DFT results

- H-passivated Si(100)-2×1 surface made up of H–Si–Si–H dimers, band of the umbrella of CH3 bonded to O (mixed with the antisymmetric deformation of CH3 bonded to O; 3 modes per cell) at the reacting site after the step Si-H* + Si(nPr)(OMe)3 → Si-Si(nPr)(OMe)2* + MeOH, 1.2 nm² cell: rev-vdW-DF2 (remark: not checked against measurements; the product may have lower forms) infrared intensity (per cell, field normal to the surface) 1.0 km/mol
- β-Si₃N₄(0001) covered with NH₂ (6.0 nm⁻²) and NH (6.0 nm⁻²), band of the less bonded N-H stretch of hydrogen-bonded NH2 bonded to Hf and Si (one mode per cell) at the reacting site before the step N-HfCl3* + N2H4 → N-HfCl2(NHNH2)* + HCl (earlier: HfCl4 binds at N-H and loses Cl as HCl), 1.5 nm² cell: rev-vdW-DF2 (remark: such values missed their lab check in r2SCAN+rVV10) harmonic wavenumber 3365 cm-1